ligand-exchange intermediate for IrH3F3(g) + SiH4(g) → IrH4F2(g) + SiH3F(g), quartet, whose only reacting bonds are the old Ir-F and the new Si-F by ωB97X-D3(BJ) → scissile Ir–F bond distance 2.38 Å, Ir–F Mayer BO (bond cleaved in the reaction) 0.09, scissile Si–H bond distance 5.05 Å, Si–H Mayer BO (bond cleaved in the reaction) 0.00, Ir-H bond distance (bond that forms during the reaction) 3.63 Å, bond order (Mayer) of the Ir–H bond formed on going from reactants to products 0.00
pre-reaction complex of the gas-phase protolysis Ir(OH)2F4 + H2O → Ir(OH)3F3 + HF, quartet by ωB97X-D3(BJ) → scissile Ir–F bond distance 1.89 Å, Ir–F Mayer BO (bond cleaved in the reaction) 0.77, scissile H–O bond distance 0.97 Å, H–O Mayer BO (bond cleaved in the reaction) 0.97, Ir-O bond distance (bond that forms during the reaction) 3.47 Å, bond order (Mayer) of the Ir–O bond formed on going from reactants to products 0.04
transition state for gas-phase ligand exchange between IrF6 and Ga(CH3)3 to give Ir(CH3)F5 and Ga(CH3)2F, quartet path, step 2 of 2 by ωB97X-D3(BJ) → scissile Ir–F bond distance 2.36 Å, Ir–F Mayer BO (bond cleaved in the reaction) 0.22, scissile Ga–C bond distance 4.25 Å, Ga–C Mayer BO (bond cleaved in the reaction) 0.00, Ir-C bond distance (bond that forms during the reaction) 2.69 Å, bond order (Mayer) of the Ir–C bond formed on going from reactants to products 0.43